Relaxed structures from a DFT study of Hf(CH3OH)(MeCp)2(NH2) adsorbed on Hf/N-terminated HfN(100)

They can include metastable forms and reference structures, such as a clean host or a free molecule. Learned potentials proposed many of the starting structures, and made any amorphous part.

A slab (C13H20Hf61N61O), relaxed in rev-vdW-DF2 with the first 60 atoms held:
156
Lattice="13.205 0 0 -6.2141 11.6514 0 0 0 27.5" pbc="T T F"
N 0.01 0 6
Hf 8.166 0.388 6
N 3.117 0.777 6
Hf 11.273 1.165 6
N 6.224 1.554 6
Hf 1.175 1.942 6
N 9.331 2.33 6
Hf 4.282 2.719 6
N -0.767 3.107 6
Hf 7.389 3.495 6
N 2.34 3.884 6
Hf 10.496 4.272 6
N 5.447 4.661 6
Hf 0.398 5.049 6
N 8.554 5.437 6
Hf 3.505 5.826 6
N -1.544 6.214 6
Hf 6.613 6.603 6
N 1.563 6.991 6
Hf -3.485 7.379 6
N 4.671 7.768 6
Hf -0.378 8.156 6
N 7.778 8.544 6
Hf 2.729 8.933 6
N -2.32 9.321 6
Hf 5.836 9.71 6
N 0.787 10.098 6
Hf -4.262 10.486 6
N 3.894 10.875 6
Hf -1.155 11.263 6
Hf 0.01 0 8.265
N 8.166 0.388 8.265
Hf 3.117 0.777 8.265
N 11.273 1.165 8.265
Hf 6.224 1.554 8.265
N 1.175 1.942 8.265
Hf 9.331 2.33 8.265
N 4.282 2.719 8.265
Hf -0.767 3.107 8.265
N 7.389 3.495 8.265
Hf 2.34 3.884 8.265
N 10.496 4.272 8.265
Hf 5.447 4.661 8.265
N 0.398 5.049 8.265
Hf 8.554 5.437 8.265
N 3.505 5.826 8.265
Hf -1.544 6.214 8.265
N 6.613 6.603 8.265
Hf 1.563 6.991 8.265
N -3.485 7.379 8.265
Hf 4.671 7.768 8.265
N -0.378 8.156 8.265
Hf 7.778 8.544 8.265
N 2.729 8.933 8.265
Hf -2.32 9.321 8.265
N 5.836 9.71 8.265
Hf 0.787 10.098 8.265
N -4.262 10.486 8.265
Hf 3.894 10.875 8.265
N -1.155 11.263 8.265
Hf 8.188 0.393 10.534
Hf 1.16 1.937 10.537
Hf 4.283 2.72 10.524
Hf 7.399 3.499 10.534
Hf 10.492 4.258 10.535
Hf 0.394 5.037 10.531
N 8.561 5.431 10.534
Hf 3.503 5.825 10.519
Hf 6.618 6.595 10.529
Hf -3.487 7.373 10.527
Hf -0.374 8.158 10.523
Hf 2.739 8.95 10.523
Hf 5.826 9.733 10.534
Hf -4.268 10.493 10.524
Hf -1.151 11.263 10.523
N 0.006 0.004 10.577
N 3.115 0.777 10.563
N 6.236 1.555 10.574
N 9.337 2.327 10.601
N -0.773 3.105 10.575
N 2.336 3.88 10.568
N 5.448 4.659 10.56
N -1.543 6.208 10.558
N 1.568 6.994 10.578
N 4.675 7.772 10.575
N 7.774 8.55 10.561
N -2.324 9.321 10.571
N 0.794 10.105 10.568
N 3.888 10.876 10.553
Hf 11.271 1.159 10.657
Hf 3.134 0.786 12.709
Hf 6.204 1.55 12.718
Hf 2.359 3.885 12.715
Hf 5.441 4.662 12.711
Hf 8.549 5.452 12.711
Hf -1.542 6.235 12.699
Hf 1.562 6.992 12.723
Hf 4.676 7.749 12.718
Hf 7.779 8.524 12.699
Hf -2.309 9.321 12.719
Hf 0.774 10.095 12.714
N 8.143 0.392 12.821
N 1.211 1.953 12.843
Hf 9.305 2.354 12.824
Hf -0.751 3.136 12.795
N 7.377 3.496 12.825
N 10.498 4.298 12.814
N 0.403 5.061 12.845
N 3.504 5.827 12.849
N -3.479 7.388 12.843
N 2.72 8.915 12.814
N 5.846 9.67 12.828
N -4.24 10.474 12.803
Hf 3.899 10.848 12.844
Hf -6.18 11.641 12.807
N 11.257 1.185 12.922
N 4.283 2.722 12.855
N 6.608 6.601 12.857
N -0.374 8.16 12.854
N -1.155 11.263 12.853
H -5.197 10.894 14.736
H 7.772 4.922 14.907
H 9.335 5.896 14.884
H 8.287 2.305 15.135
N 3.702 11.04 15.067
Hf 11.446 0.982 15.188
O -1.164 3.312 15.163
H 2.736 11.342 15.246
H 11.116 3.725 15.321
C -5.908 11.356 15.443
C 8.671 5.228 15.481
H 3.84 10.187 15.616
C 9.184 2.641 15.682
H 0.792 3.785 15.661
H 1.25 1.694 15.81
H -0.365 5.143 15.766
C -0.219 4.072 15.973
H 5.965 9.637 15.953
C 0.54 0.936 16.133
C 9.364 4.029 16.055
C 6.339 10.628 16.213
H 8.285 5.881 16.279
C 9.746 1.85 16.775
H 9.414 0.841 17.017
H -0.391 3.855 17.033
C -0.286 0.962 17.28
C 10.019 4.06 17.31
C 5.967 11.393 17.344
C 10.233 2.758 17.759
H 10.29 4.974 17.841
H -0.356 1.77 18.003
H 4.187 10.384 18.036
C 5.039 10.958 18.433
H 10.691 2.48 18.706
H 10.854 0.161 18.996
H 5.562 10.304 19.15

A slab (C13H20Hf61N61O), relaxed in rev-vdW-DF2 with the first 60 atoms held:
156
Lattice="13.205 0 0 -6.2141 11.6514 0 0 0 27.5" pbc="T T F"
N 0.01 0 6
Hf 8.166 0.388 6
N 3.117 0.777 6
Hf 11.273 1.165 6
N 6.224 1.554 6
Hf 1.175 1.942 6
N 9.331 2.33 6
Hf 4.282 2.719 6
N -0.767 3.107 6
Hf 7.389 3.495 6
N 2.34 3.884 6
Hf 10.496 4.272 6
N 5.447 4.661 6
Hf 0.398 5.049 6
N 8.554 5.437 6
Hf 3.505 5.826 6
N -1.544 6.214 6
Hf 6.613 6.603 6
N 1.563 6.991 6
Hf -3.485 7.379 6
N 4.671 7.768 6
Hf -0.378 8.156 6
N 7.778 8.544 6
Hf 2.729 8.933 6
N -2.32 9.321 6
Hf 5.836 9.71 6
N 0.787 10.098 6
Hf -4.262 10.486 6
N 3.894 10.875 6
Hf -1.155 11.263 6
Hf 0.01 0 8.265
N 8.166 0.388 8.265
Hf 3.117 0.777 8.265
N 11.273 1.165 8.265
Hf 6.224 1.554 8.265
N 1.175 1.942 8.265
Hf 9.331 2.33 8.265
N 4.282 2.719 8.265
Hf -0.767 3.107 8.265
N 7.389 3.495 8.265
Hf 2.34 3.884 8.265
N 10.496 4.272 8.265
Hf 5.447 4.661 8.265
N 0.398 5.049 8.265
Hf 8.554 5.437 8.265
N 3.505 5.826 8.265
Hf -1.544 6.214 8.265
N 6.613 6.603 8.265
Hf 1.563 6.991 8.265
N -3.485 7.379 8.265
Hf 4.671 7.768 8.265
N -0.378 8.156 8.265
Hf 7.778 8.544 8.265
N 2.729 8.933 8.265
Hf -2.32 9.321 8.265
N 5.836 9.71 8.265
Hf 0.787 10.098 8.265
N -4.262 10.486 8.265
Hf 3.894 10.875 8.265
N -1.155 11.263 8.265
Hf 8.161 0.375 10.526
Hf 11.287 1.183 10.536
Hf 1.176 1.964 10.534
Hf 4.273 2.725 10.544
Hf 7.386 3.487 10.532
Hf 10.514 4.274 10.53
Hf 3.478 5.83 10.528
N -1.547 6.222 10.546
Hf 6.616 6.599 10.521
Hf -3.477 7.366 10.515
Hf -0.375 8.14 10.505
Hf 2.711 8.925 10.506
Hf 5.844 9.707 10.524
Hf -4.265 10.489 10.516
Hf -1.136 11.253 10.528
N 0.015 0.007 10.551
N 3.121 0.772 10.559
N 6.222 1.545 10.57
N 9.335 2.323 10.564
N -0.76 3.119 10.563
N 2.345 3.895 10.585
N 5.435 4.668 10.555
Hf 0.394 5.058 10.637
N 8.563 5.428 10.553
N 1.562 6.986 10.613
N 4.661 7.763 10.564
N 7.791 8.543 10.557
N -2.321 9.318 10.561
N 0.787 10.085 10.63
N 3.898 10.874 10.57
Hf 3.13 0.751 12.705
Hf 6.226 1.533 12.725
Hf 9.316 2.333 12.714
Hf 5.546 4.625 12.697
Hf 8.545 5.433 12.701
Hf 4.763 7.843 12.691
N -0.469 8.157 12.712
Hf 7.792 8.543 12.708
N 2.825 8.95 12.703
Hf -2.333 9.329 12.697
Hf 3.913 10.891 12.711
Hf -6.186 11.64 12.699
N 11.263 1.157 12.847
N 1.184 1.913 12.839
Hf -0.792 3.065 12.775
Hf 2.328 3.773 12.826
N 10.47 4.254 12.844
Hf -1.622 6.2 12.825
N -3.514 7.389 12.807
N 8.173 0.371 12.857
N 4.302 2.715 12.855
N 7.4 3.473 12.877
N 0.419 5.08 12.943
N 3.562 5.866 12.854
N 6.626 6.601 12.858
Hf 1.446 7.19 12.924
N 5.856 9.73 12.864
Hf 0.796 10.083 12.864
N -4.26 10.484 12.857
N -1.151 11.245 12.875
H 3.289 5.779 13.848
H 12.07 2.008 14.885
O 2.384 4.313 14.97
N -1.405 6.464 15.015
C 1.299 8.726 15.004
H 2.151 9.45 15.004
Hf 0.352 5.095 15.196
H 2.853 7.129 15.213
H -1.156 7.44 15.226
H 2.104 1.839 15.346
C 1.757 7.276 15.264
C -0.779 2.812 15.546
H 4.239 3.557 15.519
H -2.212 6.243 15.602
H 10.592 4.074 15.762
C 3.462 4.249 15.891
H 3.918 5.247 16.038
H 1.016 0.662 16.108
C -1.628 3.802 16.137
C 0.334 8.954 16.091
C 1.464 1.662 16.227
H -0.226 9.886 16.221
C 0.397 2.702 16.36
C 1.152 6.819 16.555
H 3.116 3.892 16.876
C 0.276 7.911 16.982
H 2.106 1.637 17.119
C -0.959 4.345 17.249
H 1.8 6.374 17.328
C 0.292 3.674 17.378
H -1.321 5.139 17.896
H -1.492 7.288 18.065
H 1.028 3.854 18.16
C -0.568 7.874 18.216
H -0.872 8.886 18.522
H -0.027 7.406 19.054

A slab (C13H20Hf61N61O, net moment 0.9 μB), relaxed in rev-vdW-DF2 with the first 60 atoms held:
156
Lattice="13.205 0 0 -6.2141 11.6514 0 0 0 27.5" pbc="T T F"
N 0.01 0 6
Hf 8.166 0.388 6
N 3.117 0.777 6
Hf 11.273 1.165 6
N 6.224 1.554 6
Hf 1.175 1.942 6
N 9.331 2.33 6
Hf 4.282 2.719 6
N -0.767 3.107 6
Hf 7.389 3.495 6
N 2.34 3.884 6
Hf 10.496 4.272 6
N 5.447 4.661 6
Hf 0.398 5.049 6
N 8.554 5.437 6
Hf 3.505 5.826 6
N -1.544 6.214 6
Hf 6.613 6.603 6
N 1.563 6.991 6
Hf -3.485 7.379 6
N 4.671 7.768 6
Hf -0.378 8.156 6
N 7.778 8.544 6
Hf 2.729 8.933 6
N -2.32 9.321 6
Hf 5.836 9.71 6
N 0.787 10.098 6
Hf -4.262 10.486 6
N 3.894 10.875 6
Hf -1.155 11.263 6
Hf 0.01 0 8.265
N 8.166 0.388 8.265
Hf 3.117 0.777 8.265
N 11.273 1.165 8.265
Hf 6.224 1.554 8.265
N 1.175 1.942 8.265
Hf 9.331 2.33 8.265
N 4.282 2.719 8.265
Hf -0.767 3.107 8.265
N 7.389 3.495 8.265
Hf 2.34 3.884 8.265
N 10.496 4.272 8.265
Hf 5.447 4.661 8.265
N 0.398 5.049 8.265
Hf 8.554 5.437 8.265
N 3.505 5.826 8.265
Hf -1.544 6.214 8.265
N 6.613 6.603 8.265
Hf 1.563 6.991 8.265
N -3.485 7.379 8.265
Hf 4.671 7.768 8.265
N -0.378 8.156 8.265
Hf 7.778 8.544 8.265
N 2.729 8.933 8.265
Hf -2.32 9.321 8.265
N 5.836 9.71 8.265
Hf 0.787 10.098 8.265
N -4.262 10.486 8.265
Hf 3.894 10.875 8.265
N -1.155 11.263 8.265
Hf 8.165 0.389 10.534
Hf 11.272 1.167 10.528
Hf 1.175 1.941 10.528
Hf 4.284 2.72 10.529
Hf 7.391 3.494 10.529
Hf 10.496 4.272 10.535
Hf 0.408 5.065 10.538
Hf 3.491 5.835 10.534
Hf 6.614 6.6 10.528
Hf -3.484 7.382 10.536
Hf 2.719 8.916 10.539
N -2.315 9.319 10.539
Hf 5.837 9.711 10.528
Hf -4.262 10.486 10.535
Hf -1.157 11.262 10.538
N 0.009 0.001 10.569
N 3.116 0.78 10.564
N 6.224 1.554 10.568
N 9.332 2.33 10.569
N -0.762 3.113 10.576
N 2.341 3.884 10.57
N 5.442 4.664 10.579
N 8.554 5.436 10.567
N -1.542 6.213 10.556
N 1.565 6.989 10.571
N 4.671 7.766 10.568
Hf -0.365 8.147 10.56
N 7.776 8.544 10.565
N 0.787 10.097 10.555
N 3.892 10.869 10.565
Hf 3.117 0.78 12.72
Hf 6.222 1.558 12.724
Hf 9.33 2.331 12.723
Hf -0.766 3.096 12.724
Hf 2.345 3.872 12.72
Hf 5.451 4.658 12.73
Hf 8.548 5.437 12.722
Hf -1.564 6.192 12.706
Hf 4.688 7.77 12.715
Hf 7.776 8.543 12.72
Hf -2.348 9.341 12.693
Hf 0.798 10.122 12.703
Hf 3.901 10.881 12.714
Hf -6.2 11.648 12.725
N 0.392 5.037 12.839
N 3.516 5.82 12.835
N 2.737 8.941 12.845
N 8.17 0.391 12.863
N 11.275 1.164 12.856
N 1.175 1.94 12.852
N 4.284 2.72 12.853
N 7.389 3.496 12.858
N 10.495 4.269 12.863
N 6.613 6.601 12.854
Hf 1.579 6.993 12.861
N -3.487 7.377 12.861
N -0.386 8.164 12.91
N 5.837 9.71 12.857
N -4.267 10.49 12.866
N -1.155 11.266 12.866
H -0.544 8.096 14.517
H 1.277 5.768 15.201
N 1.625 6.736 15.167
H -2.798 8.582 15.2
H 2.637 6.624 15.325
H 3.035 9.192 15.3
H -1.666 10.005 15.377
O -0.793 8.101 15.537
H -1.489 5.069 15.625
H 0.787 10.633 15.6
C -1.905 8.981 15.727
C 2.531 9.386 16.247
H -2.615 6.219 16.391
C 1.334 10.12 16.395
C -1.898 5.409 16.593
H -2.133 9.027 16.8
H 0.864 4.49 16.962
H 10.735 4.561 17.006
H 4.551 7.548 16.987
Hf 0.803 7.731 17.031
C -0.814 5.836 17.533
C 2.92 8.865 17.519
C 0.481 5.276 17.611
C 4.213 8.173 17.829
C 0.937 10.072 17.761
H 5.013 8.906 18.032
H 0.091 10.592 18.205
C -0.905 6.851 18.542
C 1.936 9.318 18.459
C 1.21 5.913 18.651
H 4.126 7.527 18.715
H -1.803 7.405 18.805
H 2.222 5.668 18.966
C 0.339 6.873 19.25
H 1.982 9.165 19.533
H 0.56 7.482 20.12

A slab (C13H20Hf61N61O), relaxed in rev-vdW-DF2 with the first 60 atoms held:
156
Lattice="13.205 0 0 -6.2141 11.6514 0 0 0 27.5" pbc="T T F"
N 0.01 0 6
Hf 8.166 0.388 6
N 3.117 0.777 6
Hf 11.273 1.165 6
N 6.224 1.554 6
Hf 1.175 1.942 6
N 9.331 2.33 6
Hf 4.282 2.719 6
N -0.767 3.107 6
Hf 7.389 3.495 6
N 2.34 3.884 6
Hf 10.496 4.272 6
N 5.447 4.661 6
Hf 0.398 5.049 6
N 8.554 5.437 6
Hf 3.505 5.826 6
N -1.544 6.214 6
Hf 6.613 6.603 6
N 1.563 6.991 6
Hf -3.485 7.379 6
N 4.671 7.768 6
Hf -0.378 8.156 6
N 7.778 8.544 6
Hf 2.729 8.933 6
N -2.32 9.321 6
Hf 5.836 9.71 6
N 0.787 10.098 6
Hf -4.262 10.486 6
N 3.894 10.875 6
Hf -1.155 11.263 6
Hf 0.01 0 8.265
N 8.166 0.388 8.265
Hf 3.117 0.777 8.265
N 11.273 1.165 8.265
Hf 6.224 1.554 8.265
N 1.175 1.942 8.265
Hf 9.331 2.33 8.265
N 4.282 2.719 8.265
Hf -0.767 3.107 8.265
N 7.389 3.495 8.265
Hf 2.34 3.884 8.265
N 10.496 4.272 8.265
Hf 5.447 4.661 8.265
N 0.398 5.049 8.265
Hf 8.554 5.437 8.265
N 3.505 5.826 8.265
Hf -1.544 6.214 8.265
N 6.613 6.603 8.265
Hf 1.563 6.991 8.265
N -3.485 7.379 8.265
Hf 4.671 7.768 8.265
N -0.378 8.156 8.265
Hf 7.778 8.544 8.265
N 2.729 8.933 8.265
Hf -2.32 9.321 8.265
N 5.836 9.71 8.265
Hf 0.787 10.098 8.265
N -4.262 10.486 8.265
Hf 3.894 10.875 8.265
N -1.155 11.263 8.265
Hf 8.17 0.389 10.524
Hf 11.274 1.166 10.523
Hf 1.184 1.96 10.526
Hf 4.275 2.742 10.527
Hf 7.384 3.503 10.521
Hf 10.492 4.273 10.532
Hf 0.418 5.05 10.535
Hf 6.597 6.593 10.519
Hf -3.487 7.378 10.53
Hf -0.371 8.15 10.531
Hf 2.731 8.921 10.534
Hf 5.829 9.705 10.53
Hf -4.261 10.489 10.523
Hf -1.157 11.261 10.524
N 0.012 0.006 10.578
N 3.121 0.787 10.57
N 6.219 1.562 10.572
N 9.328 2.332 10.568
N -0.763 3.112 10.573
N 2.342 3.879 10.558
N 5.442 4.663 10.591
N 8.547 5.442 10.57
Hf 3.507 5.817 10.645
N -1.539 6.212 10.567
N 1.572 6.986 10.582
N 4.671 7.764 10.569
N 7.771 8.539 10.558
N -2.318 9.318 10.565
N 0.788 10.096 10.559
N 3.893 10.87 10.568
Hf 0.011 0.001 12.723
Hf 3.12 0.76 12.714
Hf 6.233 1.528 12.709
Hf 9.337 2.329 12.718
Hf -0.783 3.105 12.72
Hf 8.547 5.446 12.734
Hf -1.566 6.206 12.712
Hf 7.808 8.561 12.698
Hf -2.321 9.325 12.718
Hf 0.786 10.112 12.707
Hf 3.887 10.893 12.717
N 1.166 1.928 12.818
N 4.296 2.697 12.805
N 7.399 3.477 12.794
Hf 5.477 4.64 12.846
N 0.368 5.041 12.837
N 6.622 6.617 12.77
Hf 1.539 7.009 12.795
Hf 4.695 7.802 12.783
N -0.39 8.163 12.83
N 2.724 8.966 12.833
N 5.848 9.723 12.842
N 8.167 0.391 12.856
N 11.275 1.167 12.854
Hf 2.323 3.874 12.856
N 10.488 4.271 12.867
N 3.522 5.828 12.895
N -3.488 7.384 12.859
N -4.258 10.491 12.859
N -1.155 11.261 12.853
H 0.527 7.507 14.816
H 5.586 3.452 15.022
H 7.918 4.655 14.996
H 6.067 6.841 15.036
N 2.617 3.817 15.087
O 5.267 7.456 15.102
Hf 3.433 5.879 15.161
H 3.304 3.08 15.288
C 5.706 4.479 15.415
C 7.047 5.044 15.539
C 1.332 7.145 15.477
H 2.7 8.91 15.583
H 6.559 9.024 15.587
H 1.792 3.596 15.65
H 4.826 9.313 15.903
C 2.384 7.959 16.01
C 5.63 8.572 15.967
H 0.454 5.233 16.228
C 1.192 6.026 16.353
C 5.02 4.836 16.669
C 7.153 5.737 16.769
H 8.483 7.458 16.758
H 9.288 5.907 17.01
H 5.761 8.206 16.991
H 4.263 4.192 17.124
C 8.371 6.472 17.243
C 2.881 7.322 17.174
C 2.134 6.128 17.401
C 5.941 5.595 17.456
H 3.692 7.673 17.808
H 2.127 4.148 18.266
H 8.339 6.638 18.329
H 5.741 5.989 18.455
C 2.269 5.199 18.565
H 3.256 5.286 19.04
H 1.51 5.424 19.331
